Computed values

Ca3Al3N5 (10-1) surface (space group P-1) by r²SCAN -> ionization energy 3.34 eV
InSiS3 (0001) surface (space group P-31m) by r2SCAN+rVV10 -> ionization energy 6.54 eV
LiHf2N3 (001) surface (space group Cmcm) by r²SCAN -> ionization energy 4.73 eV
SrGa2Te4 (011) surface (space group Cccm) by r²SCAN -> ionization energy 5.71 eV
Y2FeCrO6 (21-1) surface (space group P21/c) by r²SCAN -> ionization energy 5.27 eV
BaTi2O5 (100) surface (space group Pnma) by r²SCAN -> ionization energy 4.95 eV
Rb2HgAsI6 (111) surface (space group Fm-3m) by r2SCAN+rVV10 -> ionization energy 5.75 eV
KC2O2N5 (10-3) surface (space group P21/c) by r²SCAN -> ionization energy 6.34 eV